Calculated properties

crystal	method	remark	result
NaBr(110) on top of InP(110), lattice match 2	r2SCAN+rVV10	-	W_sep 0.693 J m⁻²; shortest interfacial contact distance 2.84 Å; interfacial dipole energy -0.891 eV
NaBr(100) on top of In4Se3(010)	r2SCAN+rVV10	-	W_sep 0.198 J m⁻²; shortest interfacial contact distance 2.96 Å; interfacial dipole energy -0.403 eV
CeO2(110) on top of CuInS2(110)	r2SCAN+rVV10	-	W_sep 1.32 J m⁻²; shortest interfacial contact distance 1.95 Å; interfacial dipole energy -1.74 eV
In(101) on top of MgCl2(0001)	r2SCAN+rVV10	this method failed a lab check: work of separation	W_sep 0.211 J m⁻²
Pt2Ge(10-10) on top of Nb3Te(111)	r2SCAN+rVV10	-	W_sep 4.30 J m⁻²; shortest interfacial contact distance 2.67 Å; junction contact potential 1.51 eV
Fm-3m CaO(100) on Pnma ScAlO3(100)	r2SCAN+rVV10	-	W_sep 0.976 J m⁻²; shortest interfacial contact distance 2.01 Å; interfacial dipole energy -1.51 eV
KBr(100) on top of Ag3PS4(100)	r2SCAN+rVV10	-	W_sep 0.314 J m⁻²; shortest interfacial contact distance 2.65 Å; interfacial dipole energy -0.940 eV
Ru(10-11) on top of ZnO(10-10)	r2SCAN+rVV10	this method failed a lab check: work of separation	W_sep 1.96 J m⁻²
MgI2(0001) on top of CsCl(110)	r2SCAN+rVV10	-	W_sep 0.187 J m⁻²; shortest interfacial contact distance 3.73 Å; interfacial dipole energy 0.159 eV
NiSb(10-11) on top of SrS(100)	r2SCAN+rVV10	this method failed a lab check: work of separation	W_sep 1.00 J m⁻²
PbTe(110) on top of Ba2ZnAs2(010)	r2SCAN+rVV10	-	W_sep 0.626 J m⁻²; shortest interfacial contact distance 2.78 Å; interfacial dipole energy 1.43 eV
TiO2(101) [I41/amd] on top of BaZrO3(110)	r2SCAN+rVV10	-	W_sep 1.47 J m⁻²; shortest interfacial contact distance 1.84 Å; interfacial dipole energy 1.39 eV
Li2PdO2(001) on top of Ag4SiO4(101)	r2SCAN+rVV10	-	W_sep 1.02 J m⁻²; shortest interfacial contact distance 1.91 Å; interfacial dipole energy -0.554 eV
LaGa2(10-12) on top of NaBr(100)	r2SCAN+rVV10	this method failed a lab check: work of separation	W_sep 0.561 J m⁻²
BaAg5(0001) on top of BaAg2(011)	r2SCAN+rVV10	-	W_sep 1.35 J m⁻²; shortest interfacial contact distance 2.69 Å; junction contact potential 1.92 eV
α-W(110) on top of Pr2O2S(0001)	r2SCAN+rVV10	this method failed a lab check: work of separation	W_sep 1.76 J m⁻²
Pmc21 AlGaN2(100) [wurtzite (11-20)] on Cmc21 K2S3(010)	r2SCAN+rVV10	-	W_sep 0.912 J m⁻²; shortest interfacial contact distance 1.71 Å; interfacial dipole energy -0.0358 eV
I4/m Ta4N5(001) on Pm-3m Ni3Si(100)	r2SCAN+rVV10	-	W_sep 3.51 J m⁻²; shortest interfacial contact distance 1.93 Å; junction contact potential -2.09 eV
Ti2AlC(0001) on top of AlN(10-10), lattice match 4	r2SCAN+rVV10	this method failed a lab check: work of separation	W_sep 3.02 J m⁻²
InGaSb2(100) [zincblende (110)] on top of ZnSe(110)	r2SCAN+rVV10	-	W_sep 0.367 J m⁻²; shortest interfacial contact distance 2.58 Å; interfacial dipole energy -0.325 eV
KF(100) on top of Si(110), lattice match 2	r2SCAN+rVV10	-	W_sep 0.549 J m⁻²; shortest interfacial contact distance 1.70 Å; interfacial dipole energy -3.11 eV
ZnTe(110) on top of AgAlTe2(110)	r2SCAN+rVV10	-	W_sep 0.835 J m⁻²; shortest interfacial contact distance 2.60 Å; interfacial dipole energy -0.106 eV
TeO2(100) on top of Te2O5(100)	r2SCAN+rVV10	-	W_sep 0.967 J m⁻²; shortest interfacial contact distance 1.94 Å; interfacial dipole energy -1.85 eV
Pm-3m FeCo(110) on Pnma GdScO3(100), fit 2	r2SCAN+rVV10	this method failed a lab check: work of separation	W_sep 1.72 J m⁻²
Sb2S3(100) on top of La2GeI2(0001)	r2SCAN+rVV10	-	W_sep 0.179 J m⁻²; shortest interfacial contact distance 3.75 Å; interfacial dipole energy 0.0353 eV
Ru5Si3(110) on top of Mg3Sb2(0001)	r2SCAN+rVV10	this method failed a lab check: work of separation	W_sep 2.61 J m⁻²
P-6m2 WC(10-10) on Pm-3m Ti3AlC(100)	r2SCAN+rVV10	-	W_sep 4.41 J m⁻²; shortest interfacial contact distance 2.21 Å; junction contact potential 1.57 eV
YRh2(100) on top of MgS(100)	r2SCAN+rVV10	this method failed a lab check: work of separation	W_sep 1.42 J m⁻²
Fm-3m LiF(100) on F-43m ScNiSb(110), fit 3	r2SCAN+rVV10	-	W_sep 0.460 J m⁻²; shortest interfacial contact distance 2.16 Å; interfacial dipole energy -1.89 eV
YCu5(0001) on top of Mg3Sb2(01-11), lattice match 2	r2SCAN+rVV10	this method failed a lab check: work of separation	W_sep 1.99 J m⁻²
WC(10-10) on top of TiN(100)	r2SCAN+rVV10	-	W_sep 2.28 J m⁻²; shortest interfacial contact distance 2.14 Å; junction contact potential 2.78 eV
Rh(110) on top of AuSn(0001)	r2SCAN+rVV10	-	W_sep 3.54 J m⁻²; shortest interfacial contact distance 2.54 Å; junction contact potential 0.194 eV